r²SCAN+rVV10 gives monoclinic LiAlP$_{2}$Se$_{6}$ [C2, No. 5] an average QTAIM charge of Li of 0.89 e, an average QTAIM charge of Al of 2.20 e, an average QTAIM charge of P of 0.40 e and an average QTAIM charge of Se of -0.65 e.

r2SCAN gives tetragonal V$_{2}$FeAl [I4/mmm, No. 139] an average QTAIM charge of V of 0.31 e, an average QTAIM charge of Fe of -1.13 e and an average QTAIM charge of Al of 0.51 e.

r2SCAN predicts that tetragonal ZrV$_{2}$Al$_{4}$ [I4/mmm, No. 139] has an average QTAIM charge of Zr of 1.22 e, an average QTAIM charge of V of 0.31 e and an average QTAIM charge of Al of -0.46 e.

r2SCAN gives tetragonal ScFe$_{2}$Pt$_{9}$ [P4/mmm, No. 123] an average QTAIM charge of Sc of 1.72 e, an average QTAIM charge of Fe of 1.05 e and an average QTAIM charge of Pt of -0.42 e.

r2SCAN gives tetragonal CoIr$_{4}$Ga$_{5}$ [P4/mmm, No. 123] an average QTAIM charge of Co of -0.21 e, an average QTAIM charge of Ir of -0.91 e and an average QTAIM charge of Ga of 0.77 e.

r2SCAN predicts that Hf2Ti4In2N [I4/mmm] has an average QTAIM charge of Hf of 0.65 e, an average QTAIM charge of Ti of 0.92 e, an average QTAIM charge of In of -1.48 e and an average QTAIM charge of N of -2.03 e.

r2SCAN gives rhombohedral LiBiSeS [R3m, No. 160] an average QTAIM charge of Li of 0.91 e, an average QTAIM charge of Bi of 1.27 e, an average QTAIM charge of Se of -1.00 e and an average QTAIM charge of S of -1.18 e.

r²SCAN+rVV10 predicts that orthorhombic Ba$_{2}$AgBi$_{3}$ [Pmm2, No. 25] has an average QTAIM charge of Ba of 1.30 e, an average QTAIM charge of Ag of -0.41 e and an average QTAIM charge of Bi of -0.73 e.

r²SCAN+rVV10 predicts that trigonal IrSeCl [P3m1, No. 156] has an average QTAIM charge of Ir of 0.44 e, an average QTAIM charge of Se of 0.02 e and an average QTAIM charge of Cl of -0.46 e.

r²SCAN+rVV10 gives triclinic C$_{6}$H$_{18}$AsCl$_{2}$NSi$_{2}$ [P$\bar{1}$, No. 2] an average QTAIM charge of N of -2.02 e, an average QTAIM charge of H of 0.03 e, an average QTAIM charge of Si of 2.99 e, an average QTAIM charge of C of -0.81 e, an average QTAIM charge of As of 1.42 e and an average QTAIM charge of Cl of -0.52 e.

r2SCAN gives rhombohedral MgCr$_{2}$HfS$_{6}$ [R3, No. 146] an average QTAIM charge of Mg of 1.70 e, an average QTAIM charge of Cr of 1.43 e, an average QTAIM charge of Hf of 2.28 e and an average QTAIM charge of S of -1.14 e.

r2SCAN gives Sc2CoPdC [P4/mmm] an average QTAIM charge of Sc of 1.66 e, an average QTAIM charge of Co of -0.07 e, an average QTAIM charge of Pd of -1.53 e and an average QTAIM charge of C of -1.72 e.